{"formula": "vacuum-separated ZrO₂ (1̄11) slab containing 6 cation layers and constructed from the monoclinic structure (space group P21/c)", "case": "with 2 H2O taken up on each face, doped with 2 N for O and 1 O vacancy per 44 Å² cell, dopants in the second cation layer", "xc": "LDA on r²SCAN+rVV10 geometries", "remark": "the same calculation in r2SCAN+rVV10 missed its lab check", "segregation energy from the film's middle (negative if favorable) [eV per N]": -0.053}